First-principles data

r2SCAN predicts that an O vacancy with added H near the interface of Al2O3 on GaN(0001) (0.8 Å deep in a-Al2O3 on Ga-face GaN (0001), interface 1) (remark: one site in one model; a lower structure may be missing; the passivant doesn't stay bonded at the defect; includes a wider rearrangement of the stack; its depth differs with its charge; not checked against measurements) has a binding energy (positive if bound) relative to interstitial H 5.1 Å into the amorphous Al2O3 (Fermi level at the VBM of GaN) of -0.75 eV.